Calculated properties

| Formula | Space group | System | Method | Remark | Result |
|---|---|---|---|---|---|
| CuAu-I ordered GaInAs<sub>2</sub> | P-4m2, No. 115 | Si-for-In substitution neighboring the H interstitial, In and Ga in alternate (001) planes (the real alloy is mostly random), charge 0 | r2SCAN | such values missed their lab check; one k-point can split like atoms by about 0.3 eV | average change in arsenic 3d binding energy from its perfect-crystal value for 3 atoms 2.5 Å from the defect center (initial-state approximation) 0.25 eV; initial-state As 3d core-level binding energy shift relative to the pristine crystal for an atom 3.6 Å from the defect center 0.00 eV; arsenic 3d initial-state core-level shift (CLS) in binding energy with respect to the pristine crystal, for the one atom with the lower value among 2 inequivalent types 3.7 Å from the center of the defect -0.13 eV; arsenic 3d initial-state chemical shift in binding energy, referenced to the perfect lattice and averaged over the 2 atoms in the higher-valued of 2 distinct sets lying 3.7 Å from the centre of the defect -0.02 eV |
| zinc-blende GaAs | F-43m | Se on As's site next to Si on As's site, charge 0 | r2SCAN | such values missed their lab check; one k-point can split like atoms by about 0.3 eV | average change in arsenic 3d binding energy from its perfect-crystal value for 2 atoms 3.5 Å from the defect center (initial-state approximation) 0.00 eV; initial-state As 3d core-level binding energy shift relative to the pristine crystal, averaged over 2 atoms at 5.3 Å from the defect center (lower value of 2 inequivalent site types at that distance) -0.11 eV; arsenic 3d initial-state chemical shift in binding energy, referenced to the perfect lattice and averaged over the 2 atoms in the higher-valued of 2 distinct sets lying 5.3 Å from the centre of the defect 0.11 eV; arsenic 3d initial-state core-level shift (CLS) in binding energy with respect to the pristine crystal, for the one atom with the lower value among 2 inequivalent types 6.0 Å from the center of the defect -0.11 eV; As 3d BE(defective) − BE(pristine), initial state only, single atom, higher-valued of 2 kinds of site at 6.0 Å from the defect centre 0.12 eV |